Relaxed structures from a DFT study of interstitial O near the interface of amorphous HfO2 on amorphous InGaZnO4

They can include metastable forms and reference structures, such as a clean host or a free molecule. Learned potentials proposed many of the starting structures, and made any amorphous part.

A periodic cell (Ga20Hf40In20O161Zn20, charge +2), relaxed in r2SCAN:
261
Lattice="11 0 0 0 11 0 0 0 26.3517" pbc="T T T"
O 7.813 1.037 0.057
O 6.016 8.381 0.125
In 1.691 9.281 0.259
O 4.359 5.681 0.446
O 5.141 0.064 0.457
Ga 0.807 4.329 0.72
O 3.414 8.244 0.675
In 9.457 2.176 0.906
O 10.297 5.566 0.86
Zn 5.197 2.005 1.011
O 0.188 7.929 1.125
O 7.59 9.782 1.539
Zn 6.953 7.517 1.63
O 7.144 5.442 1.715
In 4.808 9.56 1.838
In 1.839 1.036 1.915
In 9.662 9.563 1.877
O 0.712 10.278 1.858
O 0.708 2.838 1.982
O 1.802 5.361 1.978
Zn 7.235 0.594 2.09
O 3.617 2.15 2.192
In 3.62 6.584 2.222
Ga 8.959 5.518 2.258
O 8.771 7.47 2.301
O 6.593 2.423 2.35
Ga 0.646 6.775 2.5
O 9.226 0.858 2.652
O 9.189 3.666 2.662
O 5.33 7.749 2.803
O 3.174 10.449 2.834
Zn 2.917 3.769 2.902
Zn 6.17 4.205 2.929
O 1.982 7.827 3.143
O 5.818 10.862 3.416
O 4.477 4.877 3.469
O 10.437 5.936 3.64
Ga 1.594 9.614 3.589
Zn 4.203 0.947 3.716
In 0.082 3.851 3.789
Zn 8.124 2.449 3.858
O 10.324 9.305 3.939
O 1.214 0.63 4.094
O 7.666 6.004 4.522
In 9.117 7.62 4.528
In 10.187 0.397 4.604
O 1.972 4.007 4.595
In 5.78 7.199 4.769
Ga 6.825 10.394 4.855
O 6.762 3.29 5.031
O 3.663 6.82 4.979
O 7.286 8.667 4.995
O 8.166 0.694 5.232
O 10.202 2.653 5.213
O 3.744 1.756 5.399
O 2.05 9.441 5.447
In 3.646 4.799 5.552
Ga 7.279 4.829 5.888
In 2.022 0.645 6.085
Zn 5.437 2.171 6.082
Ga 3.001 8.028 6.146
O 5.654 5.616 6.328
O 5.993 0.105 6.358
O 9.936 7.553 6.473
O 10.965 10.784 6.512
O 4.771 8.482 6.718
Zn 0.393 8.843 6.769
Ga 10.665 3.098 6.942
Ga 7.766 0.994 7.086
O 8.36 4.929 7.385
O 0.093 4.807 7.459
O 1.84 7.49 7.456
Ga 4.888 10.15 7.482
O 1.023 1.958 7.619
O 3.296 4.491 7.582
Ga 9.781 6.14 7.588
O 6.497 2.264 7.712
Zn 5.6 6.989 7.719
O 3.156 10.742 7.687
O 9.222 2.196 7.761
Zn 1.775 5.644 8.078
O 8.489 10.639 8.112
In 10.427 0.464 8.463
O 7.232 7.307 8.708
In 7.845 3.48 8.911
O 0.602 9.618 8.871
Zn 2.12 2.294 9.124
O 5.756 10.414 9.07
Ga 4.26 4.531 9.237
Ga 2.407 10.004 9.232
O 4.583 6.432 9.255
O 10.252 6.777 9.328
In 7.6 9.221 9.279
Zn 5.593 1.404 9.433
O 4.015 2.672 9.529
O 3.694 8.905 9.936
O 6.162 4.459 9.999
O 2.453 5.419 10.071
Ga 10.923 8.408 10.098
O 2.283 0.488 10.271
O 7.289 1.925 10.287
O 10.138 1.019 10.462
O 9.116 4.016 10.506
In 6.394 6.577 10.542
Ga 3.209 7.157 10.489
O 9.302 9.136 10.684
Ga 9.705 5.736 10.754
O 1.401 2.764 10.923
O 1.443 7.899 11.033
Ga 4.955 9.883 11.039
O 6.568 8.854 11.153
O 5.186 0.699 11.348
In 8.375 0.566 11.402
Zn 0.759 0.657 11.493
In 3.489 1.842 11.552
Ga 1.787 4.432 11.57
O 8.244 6.441 11.623
Zn 6.744 3.256 11.683
O 0.08 5.232 11.865
O 4.614 6.762 11.86
O 3.588 3.932 12.047
In 9.93 3.194 12.278
O 0.499 10.007 12.512
In 8.612 8.435 12.61
O 4.188 9.405 12.676
O 7.971 2.13 12.888
Ga 4.527 5.222 12.85
Ga 1.161 8.352 12.907
O 6.22 4.49 13.088
O 10.923 1.641 13.173
O 10.469 7.526 13.31
Zn 5.487 8.197 13.336
O 8.472 10.556 13.259
O 2.799 1.065 13.361
O 2.079 6.72 13.432
O 1.378 4.016 13.533
Zn 7.782 5.734 13.591
O 7.187 7.586 13.817
O 9.526 4.553 13.884
Zn 10.435 10.82 13.861
Hf 0.281 5.757 14.047
Zn 3.366 10.31 14.112
Hf 1.556 2.256 14.36
Hf 7.461 1.075 14.65
O 4.328 5.568 14.676
O 1.876 8.826 14.761
O 5.808 2.322 15.076
O 4.626 8.348 15.183
Hf 3.027 7.11 15.256
Hf 5.712 4.296 15.439
O 0.527 0.183 15.498
O 7.478 5.047 15.482
O 6.045 10.863 15.591
O 8.724 2.238 15.69
O 3.022 2.715 15.8
O 10.262 6.04 15.844
O 8.896 9.488 15.806
O 0.288 2.836 15.856
O 1.71 5.624 15.864
O 8.737 10.91 15.917
Hf 9.302 4.252 16.045
O 3.324 10.777 16.027
Hf 4.55 1.287 16.445
O 7.867 8.718 16.494
Hf 5.771 9.037 16.643
Hf 1.411 9.696 16.635
Hf 10.287 1.256 16.826
O 5.918 7.137 17.247
O 2.577 7.872 17.183
O 10.938 8.278 17.208
Hf 1.812 3.43 17.374
O 5.49 4.138 17.376
Hf 0.602 6.38 17.449
O 10.879 4.314 17.61
O 8.362 4.545 17.798
O 10.41 10.627 18.028
O 5.688 1.315 18.058
Hf 9.181 8.876 18.201
O 0.935 1.847 18.259
O 3.347 2.348 18.315
O 2.229 10.315 18.329
O 9.268 2.039 18.392
Hf 6.869 5.832 18.358
O 5.066 9.634 18.454
O 2.073 5.193 18.56
O 7.914 10.407 18.76
O 8.14 7.268 19
Hf 3.321 8.627 19.139
Hf 5.093 3.146 19.216
Hf 9.754 3.883 19.288
O 10.523 6.073 19.296
Hf 2.417 0.893 19.653
O 5.6 5.261 19.733
O 1.511 7.8 19.727
Hf 6.22 0.181 19.824
Hf 9.459 0.547 19.763
O 9.911 8.8 20.083
O 6.749 2.468 20.161
O 8.352 4.894 20.32
O 4.435 1.215 20.355
Hf 1.322 5.779 20.4
O 0.337 0.249 20.617
O 4.153 7.592 20.631
O 2.834 9.972 20.645
O 0.386 4.006 20.652
O 4.04 3.768 20.833
O 9.502 2.38 20.858
Hf 9.206 6.739 20.863
O 7.963 0.253 21.092
Hf 0.655 9.166 21.146
O 2.152 1.989 21.374
O 5.89 9.859 21.436
Hf 4.578 5.676 21.618
Hf 7.543 3.511 21.749
O 0.077 6.978 21.777
O 7.837 7.799 21.842
Hf 0.276 2.265 21.921
O 2.471 5.908 22.012
Hf 4.047 2.301 22.346
O 6.43 5.154 22.267
Hf 4.094 9.183 22.303
Hf 7.812 9.745 22.458
O 2.007 8.661 22.618
O 10.018 9.535 22.583
O 8.879 5.479 22.737
O 3.959 0.186 22.845
O 6.103 2.424 22.84
O 5.015 7.345 23.072
O 4.075 4.262 23.233
O 8.629 2.853 23.346
O 0.514 0.809 23.455
O 0.357 3.41 23.53
Hf 7.184 6.653 23.518
Hf 1.466 6.928 23.494
O 8.45 0.03 24.059
O 7.159 8.702 24.121
O 3.188 2.08 24.296
Hf 9.595 4.419 24.392
Hf 10.335 10.396 24.429
O 6.059 0.285 24.545
O 3.916 9.231 24.506
Hf 7.194 2.01 24.622
O 0.031 5.993 24.607
O 2.904 6.322 24.726
Hf 4.061 0.214 24.884
O 5.851 5.816 24.881
O 0.554 8.595 24.901
Hf 1.134 2.035 25.016
Hf 3.929 4.333 25.198
O 8.47 6.286 25.156
Hf 4.554 7.395 25.336
O 5.497 3.025 25.715
O 8.156 3.603 25.682
Hf 7.211 10.01 25.799
O 10.732 0.772 25.938
O 10.676 3.31 25.919
Hf 10.098 7.249 25.888
O 9.236 9.204 25.921
O 2.191 3.669 26.008
O 2.32 0.356 26.112
Zn 6.767 4.833 26.287

A periodic cell (Ga20Hf40In20O161Zn20, charge +1, net moment 1 μB), relaxed in r2SCAN:
261
Lattice="11 0 0 0 11 0 0 0 26.3517" pbc="T T T"
O 7.88 1.047 0.066
O 6.05 8.404 0.106
In 1.719 9.317 0.238
O 4.378 5.713 0.446
O 5.178 0.094 0.472
Ga 0.87 4.343 0.713
O 3.433 8.273 0.677
In 9.544 2.161 0.894
O 10.377 5.602 0.896
Zn 5.225 2.03 0.996
O 0.203 7.968 1.125
O 7.625 9.778 1.538
Zn 6.978 7.515 1.596
O 7.182 5.441 1.683
In 4.83 9.575 1.824
In 1.878 1.047 1.902
In 9.69 9.56 1.863
O 0.735 10.3 1.852
O 0.738 2.844 1.979
O 1.838 5.367 1.989
Zn 7.262 0.604 2.059
O 3.648 2.162 2.194
Ga 8.991 5.522 2.241
In 3.63 6.609 2.207
O 8.781 7.463 2.32
O 6.602 2.427 2.373
Ga 0.644 6.77 2.475
O 9.247 0.867 2.647
O 9.213 3.671 2.644
O 5.354 7.755 2.785
O 3.19 10.455 2.843
Zn 2.932 3.782 2.886
Zn 6.173 4.227 2.855
O 1.978 7.829 3.134
O 5.838 10.865 3.39
O 4.502 4.881 3.459
Ga 1.597 9.619 3.569
Zn 4.231 0.954 3.708
O 10.454 5.939 3.653
Zn 8.118 2.47 3.838
In 0.089 3.848 3.785
O 10.322 9.302 3.935
O 1.201 0.643 4.086
O 7.663 5.996 4.543
In 9.118 7.611 4.531
In 10.172 0.392 4.586
O 1.978 4.002 4.584
In 5.784 7.186 4.746
Ga 6.824 10.386 4.836
O 3.663 6.809 4.948
O 7.281 8.661 5.007
O 6.782 3.269 5.068
O 8.153 0.691 5.219
O 10.184 2.659 5.208
O 3.726 1.762 5.382
O 2.024 9.438 5.431
In 3.656 4.786 5.526
Ga 7.264 4.822 5.903
In 1.991 0.666 6.058
Zn 5.411 2.187 6.067
Ga 2.969 8.014 6.095
O 5.945 0.113 6.31
O 5.628 5.604 6.318
O 9.892 7.542 6.506
O 10.942 10.76 6.498
O 4.727 8.487 6.69
Zn 0.365 8.817 6.766
Ga 10.614 3.099 6.944
Ga 7.709 1.022 7.054
O 8.308 4.935 7.431
O 1.821 7.46 7.415
Ga 4.824 10.168 7.424
O 3.264 4.449 7.547
O 0.027 4.807 7.479
O 0.974 1.954 7.596
O 6.439 2.262 7.717
Ga 9.723 6.151 7.651
Zn 5.526 6.985 7.692
O 3.089 10.749 7.664
O 9.169 2.204 7.762
Zn 1.735 5.604 8.012
O 8.409 10.648 8.064
In 10.36 0.423 8.418
O 7.155 7.296 8.681
In 7.794 3.473 8.929
O 0.504 9.557 8.878
O 5.675 10.406 9.019
Zn 2.06 2.251 9.114
Ga 4.204 4.486 9.207
O 4.487 6.399 9.209
In 7.478 9.23 9.195
Ga 2.3 9.993 9.179
Zn 5.499 1.361 9.446
O 10.176 6.759 9.408
O 3.95 2.64 9.538
O 3.575 8.86 9.86
O 6.085 4.471 9.976
O 2.346 5.36 10.024
O 2.199 0.458 10.245
Ga 10.81 8.417 10.187
O 7.133 1.98 10.301
O 10.091 0.988 10.392
Ga 3.094 7.089 10.386
In 6.291 6.543 10.509
O 8.983 4.003 10.647
O 9.14 9.187 10.62
Ga 9.614 5.721 10.845
O 1.349 2.735 10.911
O 1.399 7.874 11.034
Ga 4.723 9.8 11.032
O 6.29 8.73 11.056
O 5.009 0.564 11.336
In 8.326 0.685 11.343
Zn 0.677 0.709 11.485
In 3.406 1.832 11.569
Ga 1.693 4.404 11.559
O 8.136 6.49 11.633
Zn 6.834 3.382 11.707
O 4.447 6.72 11.833
O 3.503 3.932 12.038
O 0.026 5.261 11.96
In 8.043 8.614 12.417
In 9.897 3.218 12.481
O 0.597 10.017 12.506
O 3.678 9.242 12.659
Ga 1.717 8.584 12.814
O 8.017 2.209 12.875
Ga 4.474 5.189 12.852
O 7.679 10.603 12.945
O 6.203 4.549 13.113
O 10.126 8.105 13.056
O 10.893 1.554 13.18
O 2.832 1.051 13.406
Zn 5.147 8.059 13.351
O 1.311 3.868 13.555
O 1.894 6.807 13.558
Zn 7.815 5.877 13.733
O 6.912 7.605 13.772
O 9.865 7.079 13.854
Zn 10.557 10.653 13.94
O 9.471 4.562 14.032
Hf 0.401 5.541 14.243
Zn 3.373 10.358 14.291
Hf 1.531 2.088 14.494
Hf 7.454 0.975 14.584
O 4.274 5.581 14.666
O 1.9 8.916 14.84
O 5.716 2.309 15.036
O 9.113 10.923 15.184
O 4.631 8.331 15.252
Hf 5.695 4.283 15.369
Hf 2.985 7.156 15.369
O 0.776 0.326 15.536
O 7.391 5.218 15.627
O 8.475 2.343 15.729
O 6.185 10.865 15.735
O 2.943 2.666 15.86
O 0.144 2.819 15.9
O 1.744 5.554 15.909
O 10.298 5.949 15.965
Hf 9.199 4.244 16.212
O 3.509 10.774 16.15
Hf 10.052 1.171 16.525
Hf 4.606 1.353 16.539
Hf 5.815 9.081 16.748
Hf 1.263 9.705 16.776
O 7.486 8.069 16.912
O 2.367 7.825 17.192
O 10.79 8.223 17.152
O 5.416 4.271 17.304
Hf 1.81 3.368 17.499
Hf 0.611 6.381 17.52
O 10.905 4.298 17.698
O 5.046 7.394 17.819
O 10.482 10.59 17.761
O 8.295 4.627 17.954
O 5.899 1.48 18.06
Hf 6.733 6.122 18.139
Hf 9.02 8.739 18.142
O 9.368 1.968 18.268
O 3.517 2.311 18.279
O 2.259 10.232 18.365
O 5.146 9.887 18.549
O 7.976 10.408 18.542
O 1.079 1.93 18.605
O 2.123 5.145 18.609
Hf 3.551 8.491 19.035
Hf 5.251 3.232 19.171
O 8.105 7.186 19.199
Hf 9.81 3.756 19.317
O 10.581 6.13 19.334
Hf 9.679 0.401 19.62
Hf 2.585 0.839 19.677
O 5.828 5.31 19.678
O 1.665 7.761 19.716
Hf 6.323 0.238 19.761
O 9.984 8.972 19.955
O 6.869 2.523 20.183
O 4.583 1.272 20.377
Hf 1.375 5.756 20.423
O 8.622 4.774 20.54
O 0.529 0.166 20.598
O 3.021 9.924 20.618
O 9.706 2.174 20.746
O 0.414 4.016 20.723
O 4.28 7.587 20.658
O 4.185 3.829 20.801
O 8.122 0.155 20.91
Hf 9.248 6.672 20.928
Hf 0.789 9.127 21.05
O 2.28 1.994 21.368
O 5.994 9.921 21.458
Hf 4.665 5.72 21.604
Hf 7.532 3.553 21.767
O 0.147 7.014 21.768
Hf 0.387 2.211 21.869
O 7.909 7.823 21.864
O 2.55 5.936 22.013
Hf 4.129 2.33 22.329
O 6.504 5.215 22.283
Hf 4.185 9.229 22.267
Hf 7.906 9.776 22.395
O 2.08 8.689 22.604
O 10.083 9.549 22.565
O 4.034 0.223 22.844
O 6.159 2.423 22.889
O 8.942 5.621 22.866
O 5.085 7.387 23.102
O 4.147 4.285 23.22
O 8.718 2.878 23.261
O 0.619 0.8 23.449
O 0.406 3.382 23.513
Hf 1.524 6.974 23.477
Hf 7.241 6.726 23.571
O 8.517 0.112 24.011
O 7.26 8.76 24.117
O 3.258 2.113 24.298
Hf 9.696 4.404 24.345
Hf 10.399 10.414 24.375
O 3.953 9.265 24.516
O 6.12 0.299 24.572
Hf 7.311 1.983 24.586
O 0.086 6.013 24.605
O 2.943 6.339 24.718
Hf 4.12 0.238 24.877
O 5.883 5.832 24.888
O 0.609 8.618 24.886
Hf 1.202 2.061 24.999
Hf 4.004 4.346 25.188
O 8.475 6.349 25.27
Hf 4.574 7.416 25.325
O 8.241 3.598 25.614
O 5.569 3.061 25.732
Hf 7.269 10.017 25.792
O 10.79 0.806 25.915
O 10.745 3.344 25.921
Hf 10.145 7.267 25.873
O 9.3 9.249 25.909
O 2.26 3.683 26.015
O 2.374 0.38 26.117
Zn 6.868 4.836 26.233

A periodic cell (Ga20Hf40In20O161Zn20), relaxed in r2SCAN:
261
Lattice="11 0 0 0 11 0 0 0 26.3517" pbc="T T T"
O 7.879 1.052 0.052
O 6.065 8.399 0.1
In 1.726 9.313 0.243
O 4.391 5.711 0.438
O 5.181 0.09 0.462
Ga 0.875 4.347 0.711
O 3.447 8.27 0.67
In 9.537 2.17 0.892
O 10.382 5.607 0.9
Zn 5.241 2.031 0.995
O 0.207 7.973 1.122
O 7.63 9.788 1.529
Zn 6.988 7.518 1.603
O 7.188 5.439 1.699
In 4.842 9.578 1.823
In 1.882 1.053 1.907
In 9.696 9.57 1.869
O 0.743 10.305 1.85
O 0.75 2.853 1.979
O 1.851 5.377 1.976
Zn 7.274 0.61 2.066
O 3.66 2.164 2.188
In 3.647 6.608 2.214
Ga 8.999 5.528 2.253
O 8.791 7.473 2.321
O 6.626 2.433 2.356
Ga 0.655 6.774 2.471
O 9.261 0.864 2.646
O 9.224 3.673 2.649
O 5.368 7.763 2.787
O 3.198 10.461 2.829
Zn 2.949 3.783 2.891
Zn 6.197 4.221 2.91
O 1.985 7.839 3.123
O 5.846 10.874 3.392
O 4.507 4.889 3.458
Ga 1.609 9.629 3.574
Zn 4.232 0.953 3.713
O 10.466 5.943 3.65
In 0.101 3.851 3.792
Zn 8.142 2.469 3.858
O 10.337 9.31 3.936
O 1.213 0.653 4.091
O 7.677 6.011 4.546
In 9.136 7.62 4.543
In 10.188 0.394 4.606
O 1.992 4.02 4.577
In 5.799 7.214 4.762
Ga 6.833 10.407 4.845
O 3.677 6.839 4.934
O 6.768 3.304 5.031
O 7.301 8.683 4.988
O 8.164 0.712 5.226
O 10.186 2.665 5.211
O 3.736 1.761 5.384
O 2.07 9.469 5.42
In 3.654 4.824 5.54
Ga 7.269 4.836 5.909
In 2.012 0.657 6.082
Zn 5.418 2.195 6.076
Ga 2.991 8.037 6.099
O 5.956 0.121 6.318
O 5.637 5.629 6.315
O 9.903 7.545 6.509
O 10.963 10.754 6.509
O 4.75 8.498 6.693
Zn 0.378 8.817 6.812
Ga 10.618 3.104 6.956
Ga 7.724 1.017 7.084
O 8.328 4.923 7.422
O 1.824 7.471 7.387
O 0.045 4.814 7.465
Ga 4.853 10.171 7.457
O 0.985 1.959 7.594
O 3.272 4.508 7.554
O 6.46 2.282 7.705
Ga 9.732 6.153 7.66
Zn 5.535 6.993 7.718
O 3.114 10.744 7.696
O 9.184 2.201 7.776
Zn 1.733 5.639 8.065
O 8.443 10.627 8.055
In 10.383 0.421 8.443
O 7.182 7.299 8.657
O 0.548 9.556 8.884
In 7.804 3.488 8.952
O 5.73 10.435 9.025
Zn 2.011 2.274 9.156
Ga 4.188 4.52 9.239
O 4.505 6.433 9.243
In 7.522 9.218 9.228
Ga 2.341 10.01 9.239
O 10.238 6.746 9.395
Zn 5.496 1.4 9.456
O 3.921 2.667 9.527
O 3.615 8.897 9.937
O 6.085 4.471 9.978
O 2.371 5.397 10.045
Ga 10.843 8.414 10.186
O 2.145 0.482 10.276
O 7.157 1.987 10.299
O 10.094 0.982 10.409
In 6.324 6.548 10.53
Ga 3.15 7.124 10.486
O 8.999 4.025 10.649
O 9.2 9.181 10.645
O 1.308 2.766 10.93
Ga 9.618 5.749 10.862
O 1.405 7.851 11.059
O 6.375 8.756 11.053
Ga 4.821 9.839 11.098
O 5.008 0.646 11.308
In 8.324 0.675 11.361
O 8.169 6.591 11.53
Zn 0.641 0.615 11.56
In 3.373 1.862 11.571
Ga 1.691 4.427 11.577
Zn 6.778 3.373 11.729
O 4.529 6.716 11.87
O 3.473 3.954 12.038
O 0.025 5.247 11.964
In 8.136 8.536 12.441
In 9.868 3.205 12.471
O 0.446 9.907 12.508
O 3.979 9.323 12.71
O 7.974 2.203 12.888
Ga 4.425 5.197 12.907
Ga 1.324 8.339 12.924
O 7.697 10.578 12.951
O 10.789 1.494 13.194
O 6.069 4.393 13.168
O 10.586 7.436 13.333
O 2.715 1.027 13.355
Zn 5.265 8.122 13.428
O 2.108 6.642 13.471
O 1.291 3.858 13.595
O 6.985 7.673 13.897
Zn 10.359 10.44 13.985
O 9.631 4.43 14.135
O 9.67 8.337 14.054
Hf 0.324 5.586 14.184
Zn 3.314 10.327 14.184
Hf 1.414 2.054 14.454
Hf 7.371 0.977 14.561
O 4.31 5.52 14.764
O 1.868 8.798 14.785
O 5.67 2.291 15.063
Zn 8.324 7.118 15.179
Hf 5.849 4.299 15.286
Hf 3.017 7.085 15.328
O 4.638 8.284 15.343
O 8.937 10.899 15.27
O 0.631 0.224 15.494
O 8.39 2.373 15.728
O 6.047 10.847 15.7
O 7.436 5.372 15.813
O 2.839 2.586 15.858
O 1.626 5.601 15.87
O 10.129 6.128 15.893
O 0.109 2.705 15.978
O 3.329 10.76 16.066
Hf 9.236 4.207 16.198
Hf 9.954 1.105 16.525
Hf 4.521 1.312 16.489
O 7.675 8.213 16.72
Hf 5.863 9.062 16.735
Hf 1.341 9.725 16.715
O 2.428 7.808 17.183
O 10.837 8.27 17.173
O 5.455 4.222 17.284
Hf 1.759 3.337 17.475
Hf 0.608 6.422 17.491
O 10.884 4.367 17.593
O 5.216 7.364 17.84
O 10.467 10.604 17.829
O 5.828 1.431 18.027
O 8.339 4.532 18.001
Hf 6.735 5.96 18.141
Hf 9.079 8.773 18.169
O 9.359 1.988 18.273
O 3.46 2.273 18.259
O 2.262 10.259 18.358
O 5.13 9.866 18.507
O 2.109 5.132 18.564
O 7.967 10.406 18.567
O 1.025 2.024 18.733
Hf 3.57 8.478 19.016
Hf 5.208 3.176 19.126
O 8.122 7.16 19.089
Hf 9.852 3.795 19.297
O 10.6 6.086 19.32
Hf 9.666 0.469 19.629
Hf 6.31 0.234 19.748
Hf 2.554 0.84 19.681
O 5.855 5.198 19.7
O 1.664 7.754 19.684
O 9.978 8.835 20.006
O 6.834 2.45 20.145
O 4.546 1.246 20.364
Hf 1.406 5.751 20.399
O 0.494 0.141 20.599
O 8.651 4.779 20.553
O 4.28 7.534 20.622
O 3.015 9.889 20.605
O 9.676 2.226 20.76
O 4.151 3.802 20.785
O 0.442 4.033 20.752
O 8.12 0.163 20.922
Hf 9.262 6.71 20.889
Hf 0.8 9.101 21.043
O 2.264 1.959 21.403
O 5.984 9.911 21.431
Hf 4.677 5.677 21.604
Hf 7.536 3.506 21.702
O 0.173 7.004 21.752
O 7.877 7.819 21.819
Hf 0.377 2.24 21.875
O 2.563 5.923 22.009
Hf 4.123 2.312 22.319
O 6.529 5.178 22.277
Hf 4.189 9.211 22.256
Hf 7.909 9.767 22.385
O 2.085 8.677 22.602
O 10.07 9.528 22.573
O 4.034 0.201 22.836
O 6.16 2.398 22.857
O 8.98 5.685 22.868
O 5.091 7.37 23.079
O 8.702 2.909 23.249
O 4.161 4.269 23.215
O 0.599 0.809 23.449
O 0.404 3.393 23.52
Hf 7.256 6.715 23.546
Hf 1.531 6.956 23.468
O 8.515 0.113 24.004
O 7.268 8.751 24.105
O 3.255 2.098 24.288
Hf 9.685 4.426 24.34
Hf 10.395 10.412 24.373
O 3.967 9.252 24.505
O 6.119 0.299 24.563
Hf 7.301 1.995 24.575
O 0.101 6.013 24.618
O 2.959 6.33 24.707
Hf 4.12 0.229 24.87
O 5.898 5.83 24.877
O 0.614 8.62 24.886
Hf 1.197 2.058 25.001
Hf 4.01 4.345 25.186
O 8.483 6.334 25.272
Hf 4.59 7.411 25.319
O 8.238 3.601 25.61
O 5.571 3.052 25.716
Hf 7.273 10.021 25.783
O 10.788 0.808 25.918
O 10.742 3.35 25.92
Hf 10.149 7.271 25.873
O 9.3 9.249 25.903
O 2.265 3.682 26.007
O 2.375 0.376 26.11
Zn 6.881 4.855 26.243
